DFT results

α-cristobalite SiO2(101) with 4.9 single silanols per nm², band of the Si-O stretch of OH bonded to Si (mixed with the symmetric N-C stretch of CH3 bonded to N; one mode per cell) at the reacting site after the step O-H* + HfCp(NMe2)3 → O-Hf(NMe2)3* + CpH, 1.6 nm² cell by rev-vdW-DF2 (remark: not checked against measurements; the product may have lower forms) -> surface-normal component of the infrared intensity per cell 19 km/mol